First-principles data

| Crystal | Symmetry | Case | Method | Remark | Result |
|---|---|---|---|---|---|
| the third transition state in the aqueous oxidation of the Si-Si bond of Si(SiH3)F2-SiH3 (a cluster model of silicon) by HO2⁻ | - | 1 further explicit water, etchant at 1 mol/L, multistep oxidation; at this point: Si-O forms and Si-O breaks | ωB97M-V/SMD//B3LYP-D4 | - | Si-Si Wiberg bond order (bond to the leaving group) 0.88; intrinsic atomic orbital charge on the central Si 1.12 e; intrinsic atomic orbital charge on the leaving Si 0.47 e; Si-O Wiberg bond order (forming bond) 0.10 |
| alpha-Al2O3 | R-3c | Co on Al's site, net spin 1 μB at charge +1 and 0 μB at charge 0 | HSE | - | transition level above valence band (+1/0) 1.12 eV; transition level below conduction band (+1/0) 6.99 eV |
| reactant complex of the gas-phase protolysis TiCpCl3 + N2H4 → Ti(NH2NH)CpCl2 + HCl | - | multiplicity = 1 | r2SCAN-D4//ωB97X-D3(BJ) | not checked against measurements | enthalpy at 298 K relative to the separated reactants -44.5 kJ/mol |
| clean W(110) surface | - | O atom (in OH; bonded to H, and to 2 W of the surface; donating an H bond to O) of reacted BuPO3H2 (split into C4H10O2P (on W) and OH (on W)), adsorbed at an areal density of 0.67/nm² | r2SCAN+rVV10 | other products may be lower | bond length O-H 0.98 Å; shortest bond length O-W (to the surface) 2.11 Å; longest bond length O-W (to the surface) 2.12 Å; hydrogen-bond length from H to its acceptor (donated to O) 1.87 Å; height above the adsorbate-free surface's top heavy atom 1.6 Å |
| an O vacancy near the interface of amorphous Al2O3 on ZnO(11-20) | - | 2.4 Å into the ZnO from interface 2, at a site bonded to 4 Zn | HISS | one site in one model; not converged with the cell's size; the same calculation in HSE06 missed its lab check | effective correlation energy U (charge +1) -0.36 eV |
| amorphous 1:1:2 indium-gallium-zinc oxide | - | O atom (bonded to 2 In and 1 Zn; 3.42 Å from the defect) at an O vacancy (charge 0; the missing O was bonded to 2 In and 2 Zn; nearest metals Zn at 1.6 Å, In at 1.9 Å, In at 2.4 Å, Zn at 2.6 Å and Ga at 3.3 Å) | r²SCAN | not checked against measurements; a learned potential made the glass; with the core hole its sign may differ | initial-state O 1s binding-energy shift (relative to its element's mean in the defect-free film) -0.19 eV; initial-state O 1s binding-energy shift (relative to the same atom without the defect) 0.07 eV |
| surface reaction SiH3N(CH3)2* → N(CH3)2* + SiH3* over Si-terminated tetragonal MoSi2(112) pre-covered by 8.1 adsorbed CO per square nanometre | - | A = 1.24 nm² | harmonic transition-state theory on optB88-vdW//rev-vdW-DF2 | the same calculation in rev-vdW-DF2 missed its lab check on clean surfaces' barriers; the layer has a lower arrangement that the search missed; the surface itself rearranges; counts from the reactant's rearranged layer; the top may be too high, as its layer is in a higher form than the reactant's; may include a further rebuilding of the surface; may be too fast, as any rise to the separated fragments isn't counted | log10 of the reaction probability per collision from the gas (300 °C, if the layer doesn't block it) -25.7 |
| Ru(C6H6)(chd) adsorbed on Al-terminated RuAl(100) precovered with 16.1 H per nm² | - | 1.61 nm² cell, chd: 1,3-cyclohexadiene | r2SCAN+rVV10//rev-vdW-DF2 | the same calculation in rev-vdW-DF2 missed its lab check on clean surfaces | adsorption energy (negative if bound) -1.98 eV |
| tungsten-doped rutile GeO2 (P42/mnm), 2.08% Ge-site substitution, 7.5×10²⁰ cm⁻³ | - | q = 0 dopants in a periodic supercell, undoped-host r2SCAN lattice parameters, site symmetry D_2h, scalar-relativistic | LAK on r2SCAN geometries | not checked against measurements; another form is close in energy, and other methods may prefer it | magnetic moment per dopant 1.98 μB; magnetic moment on W 1.53 μB; magnetic moment on W's neighbors 0.04 μB |
| Ruddlesden-Popper Sr5Ti4O13 with 2 La for Sr and 2 Na for Sr in 2 formula units | - | lowest arrangement found, stress-free, space group Cc | GGA-PBEsol | not checked against measurements; its symmetry isn't settled | lowest zone-center optical phonon (44-atom cell, no LO-TO splitting) 5 cm-1; highest zone-center optical phonon (44-atom cell, no LO-TO splitting) 840 cm-1 |
| aqueous cleavage of the Si-O bond of Si(OH)2-O in the ring Si(OH)2O(SiH2O) (a cluster model of strained SiO2) by HO2⁻ (keeping its O-O bond) | - | with 3 extra explicit water molecules and 1 M etchant, via an associative route | ωB97M-V/C-PCM//B3LYP-D4 | this method missed its lab check; another of the molecules may react from a side branch more easily | Gibbs energy barrier at 25 °C (largest rise from the reactants or any minimum reached first) 35.8 kJ/mol; log10 of the Eyring rate per bond in s⁻¹ (25 °C, 1 mol/L of etchant) 6.5 |
| cadmium telluride | - | V_Cd-V_Cd, charge -2, atom: Te with 1 Te at 2.81 Å and 2 Cd at 2.89 Å, 2.1 Å from the defect | r2SCAN ΔSCF | such values missed their lab check, which had only other elements | initial-state part of the Te 3d shift (relative to the perfect crystal) 0.10 eV |
| polar orthorhombic (Pca21) Hf0.75Zr0.25O2 with Ge on 6.25% of the cation sites | - | stress-free, one quasi-random Hf23Zr7Ge2O64 cell, uniform polarization reversal with oxygen crossing the cation planes, through Pbcm | r²SCAN | the same calculation in r2SCAN+rVV10 missed its lab check; real films switch at far lower fields | intrinsic coercive field from the path's steepest slope (forward) 19.8 MV/cm; intrinsic coercive field from the path's steepest slope (backward) 19.9 MV/cm |
| a-Hf0.5Zr0.5O2/a-SiO2 stack | - | Zr atom (bonded to 5 O at 2.01 to 2.33 Å and 1 Hf at 3.63 Å; 1.9 Å from the defect's centre; 3.7 Å into the amorphous Hf0.5Zr0.5O2 from the interface) at an O vacancy (charge 0; 2.7 Å into the amorphous Hf0.5Zr0.5O2 from the interface) in a stack | HSE06 ΔSCF | atoms' shifts narrowly missed their lab check; one small model of the interface | core-level Zr 3d binding-energy shift (relative to the mean line inside the amorphous Hf0.5Zr0.5O2 without the defect) -1.14 eV |
| otherwise adsorbate-free AlN(10-10) surface | - | reaction Al(CH3)3(g) + NH2* → NH(Al(CH3)2)* + CH4(g) (exchange with a surface group; the two bonds swap partners) at a surface Al atom, H* on an N next to the site, 1.23 nm² cell | ωB97M-V//r2SCAN+rVV10 | not checked against measurements | activation barrier (from the adsorbed state) 1.89 eV; transition-state energy (relative to the separated reactants) -0.47 eV; reverse barrier (from the adsorbed products) 2.51 eV |
| initially bare diamond(100), with symmetric dimers (2×1), then modified (added F: 15.8 per nm²) | - | recoil ejection of F from the surface, T = 0 K, cell area A = 1.01 nm², outward recoil ⊥ surface, outermost F bound to 1 surface C | r²SCAN | Bader's method divides the host's own bonds unreliably | mean Bader charge of the C bonded to it (before the kick) 0.63 e |
| gaseous ScH2(NH2) | - | name: amidodihydridoscandium | binary-encounter-Bethe (BEB) theory on G0W0 levels//ωB97X-D3(BJ) | not checked against measurements | electron-impact ionization rate coefficient (Maxwellian electrons, kT = 2 eV) 4e-16 m³/s; electron-impact ionization rate coefficient (Maxwellian electrons, kT = 3 eV) 2.8e-15 m³/s; electron-impact ionization rate coefficient (Maxwellian electrons, kT = 5 eV) 1.6e-14 m³/s; electron-impact ionization rate coefficient (Maxwellian electrons, kT = 10 eV) 6.9e-14 m³/s |
| AbA BcB-stacked Janus bilayer MoSSe (S-Mo-Se/Se-Mo-S) | - | vertical pressure P_z = 4 GPa, site labels in bottom-up order, uppercase anions | optB86b-vdW | not checked against measurements; sensitive to the choice of valence shells | interlayer spacing between the facing atomic planes 2.875 Å |
| Mg-doped m-ZrO2 (space group P21/c), 3.12 cat.% Mg, with 1.56% compensating and 1.56% uncompensated vacancies on the O sites | - | fully relaxed Zr31MgO62 supercell, one special quasi-random structure | GGA-PBEsol | not checked against measurements | mean static permittivity (at fixed strain) 20.2; mean optical permittivity 5.41; lowest principal static permittivity (at fixed strain) 16.9; middle principal static permittivity (at fixed strain) 21.1; highest principal static permittivity (at fixed strain) 22.5 |
| amorphous oxide of Ga and Zn in the atomic ratio 1:1 | - | O atom (bonded to 2 Ga and 1 Zn at 1.83 to 1.97 Å), quenched structure 4, no defects | r2SCAN with semicore states | such values missed their lab check; a learned potential made the glass | quadrupole coupling C_Q of ¹⁷O 4.71 MHz |
| orthorhombic iridium monosilicide | Pnma | vacancy-assisted gallium migration, substitutional on the Si site, paired with a Si vacancy, b < a < c setting, chemical potentials limited by the elemental phases or spontaneous vacancy formation, competing compounds neglected | r²SCAN | this method missed its lab check; diffusion in real samples may be far faster | activation energy of diffusion with equilibrium vacancies (Ir-rich) 3.07 eV; activation energy of diffusion with equilibrium vacancies (Si-rich) 4.54 eV |
| 2H-MoS2 (P63/mmc) doped on the S site to Sb/(Sb + S) = 6.25% (2.3×10²¹ cm⁻³) | - | periodically doped bulk layered solid, neutral dopants, cell held at the pristine r2SCAN+rVV10 size and shape, no spin-orbit interaction | LAK on r2SCAN+rVV10 geometries | not checked against measurements; its carriers are neither clearly free nor bound | shift of the valence band edge on doping (aligned at the host's cores) 0.198 eV; spectral weight kept by the valence band edge 91 %; share of the valence band edge on Sb 5.5 %; spin splitting of the valence band edge (minority minus majority) 0.064 eV; shift of the conduction band edge on doping (aligned at the host's cores) 0.010 eV; spectral weight kept by the conduction band edge 90 % |
| amorphous 1:2:1 indium-gallium-zinc oxide | - | Ga atom (bonded to 5 O; 3.22 Å from the defect) at an O vacancy with one H 3.5 Å away (charge -1; as H on metal; the missing O was bonded to 1 In and 2 Ga; the metals nearest to the vacant site are In at 1.5 Å, Ga at 1.7 Å, In at 2.6 Å, Ga at 2.9 Å and Ga at 3.2 Å) | HSE06 on r2SCAN geometries | such values missed their lab check; a learned potential made the glass; metals trap two of the electrons, and in HSE06 such forms are almost never as stable as charge +1 | quadrupole coupling C_Q of ⁷¹Ga 6.2 MHz |
| amorphous In-Ga-Zn oxide (In:Ga:Zn = 4:2:3) | - | Zn atom (bonded to 4 O; 2.81 Å from the defect) at interstitial H (charge -1; as H on metal; nearest metals Zn at 1.6 Å, In at 2.0 Å, Zn at 2.7 Å, Zn at 2.8 Å and Zn at 3.1 Å) | LAK on r2SCAN geometries | such values missed their lab check; a learned potential made the glass; usually not the lowest form at this charge; includes a lasting rearrangement of the glass | quadrupole coupling C_Q of ⁶⁷Zn 34.1 MHz |